Simulation summary

Formula & Space group & Theory & Result & experimental value \\
\hline
Nb5N4 & Cm & DFT (r2SCAN) & density 7.83 g/cm^3; energy above the convex hull of competing phases 87 meV atom⁻¹; cohesion energy 6.86 eV atom⁻¹; D(E_F) 0.27 per eV per atom & - \\
Zn2SiO3Se & I4/mmm & r²SCAN+rVV10 & density 4.22 g/cm^3; cohesion energy 4.74 eV atom⁻¹ & - \\
SnMgP2 & Pbam & DFT (r2SCAN) & density 3.35 g/cm^3; energy above the convex hull of competing phases 43 meV atom⁻¹; cohesion energy 3.30 eV atom⁻¹ & - \\
Mn2VLa & P4/nmm & DFT (r2SCAN) & density 6.32 g/cm^3; energy above the convex hull of competing phases 39 meV atom⁻¹; cohesion energy 3.85 eV atom⁻¹; D(E_F) 0.69 per eV per atom & - \\
Cu3NiO6 & R-3 & r²SCAN+U & density 5.91 g/cm^3; energy above the convex hull of competing phases 66 meV atom⁻¹; D(E_F) 0.19 per eV per atom & - \\
ordered Ta0.5Nb0.5WS4 & Pmm2 & r²SCAN+D4 & density 6.54 g/cm^3; energy above the convex hull of competing phases 18 meV atom⁻¹; D(E_F) 0.36 per eV per atom & - \\
NbRhO4 & P21 & DFT (r2SCAN) & density 6.41 g/cm^3; energy above the convex hull of competing phases 22 meV atom⁻¹; cohesion energy 5.91 eV atom⁻¹ & - \\
rutile PtO2 & - & DFT (r2SCAN) & density 11.54 g/cm^3; cohesion energy 4.37 eV atom⁻¹; D(E_F) 0.274 per eV per atom & PtO2 (phase not stated): density 10200 kg/m³ (298 K) \\
Fe2VO5 & C2/c & r²SCAN+U & density 4.90 g/cm^3; energy above the convex hull of competing phases 28 meV atom⁻¹ & - \\
Mo9Ge & P4/mmm & DFT (r2SCAN) & density 10.05 g/cm^3; energy above the convex hull of competing phases 93 meV atom⁻¹; cohesion energy 5.42 eV atom⁻¹; D(E_F) 0.56 per eV per atom & - \\
Be4ZrN4 & I4/m & DFT (r2SCAN) & density 4.28 g/cm^3; energy above the convex hull of competing phases 149 meV atom⁻¹; cohesion energy 5.67 eV atom⁻¹; D(E_F) 0.02 per eV per atom & - \\
Ca3Co5Al2Si5 & Pmm2 & DFT (r2SCAN) & density 4.34 g/cm^3; energy above the convex hull of competing phases 104 meV atom⁻¹; cohesion energy 4.48 eV atom⁻¹; D(E_F) 0.47 per eV per atom & - \\
Pt2O5Se & Cmcm & r²SCAN+rVV10 & density 8.52 g/cm^3; energy above the convex hull of competing phases 79 meV atom⁻¹; cohesion energy 4.26 eV atom⁻¹ & - \\
Li2IrTeSe5 & P212121 & DFT (r2SCAN) & density 6.35 g/cm^3; energy above the convex hull of competing phases 47 meV atom⁻¹; cohesion energy 3.38 eV atom⁻¹; D(E_F) 0.41 per eV per atom & - \\
WY2BaTe6 & P-1 & DFT (r2SCAN) & density 5.72 g/cm^3; energy above the convex hull of competing phases 81 meV atom⁻¹; cohesion energy 4.44 eV atom⁻¹; D(E_F) 0.07 per eV per atom & - \\
InCo2La2 & Cmmm & DFT (r2SCAN) & density 7.05 g/cm^3; energy above the convex hull of competing phases 61 meV atom⁻¹; cohesion energy 4.19 eV atom⁻¹; D(E_F) 0.47 per eV per atom & - \\
Fe2O(SO4)2·8H2O & P-1 & r²SCAN+U & density 1.94 g/cm^3; energy above the convex hull of competing phases 31 meV atom⁻¹ & Fe2(SO4)2O(H2O)8 (hohmannite, P-1): density 2.25 g/cm³ (X-ray density from cell) \\
Sn3Ta2Hf & P6/mmm & DFT (r2SCAN) & density 10.36 g/cm^3; energy above the convex hull of competing phases 128 meV atom⁻¹; cohesion energy 5.38 eV atom⁻¹; D(E_F) 0.63 per eV per atom & - \\
RuS2 & Pnnm & DFT (r2SCAN) & density 5.95 g/cm^3; cohesion energy 4.74 eV atom⁻¹ & RuS2 (Pa-3): cohesive energy 4.88 eV per atom; RuS2 (pyrite, Pa-3): density 6.248 g/cm³ (298 K, X-ray diffraction) \\
RuMg3O5 & C2/m & DFT (r2SCAN) & density 4.48 g/cm^3; energy above the convex hull of competing phases 77 meV atom⁻¹; cohesion energy 5.15 eV atom⁻¹ & - \\
VO2(M1) & P21/c & r²SCAN+U & density 4.64 g/cm^3; energy above the convex hull of competing phases 9 meV atom⁻¹ & density 4.65 g/cm³ (monoclinic, X-ray density) \\
IrAu2Pt2O5 & Pmn21 & DFT (r2SCAN) & density 14.01 g/cm^3; energy above the convex hull of competing phases 106 meV atom⁻¹; cohesion energy 4.43 eV atom⁻¹; D(E_F) 0.26 per eV per atom & - \\
Y5FeRu & Cc & DFT (r2SCAN) & density 5.42 g/cm^3; energy above the convex hull of competing phases 92 meV atom⁻¹; cohesion energy 4.59 eV atom⁻¹; D(E_F) 0.80 per eV per atom & - \\
MoNbBaKO6 & Fddd & DFT (r2SCAN) & density 5.87 g/cm^3; cohesion energy 5.92 eV atom⁻¹; D(E_F) 0.113 per eV per atom & - \\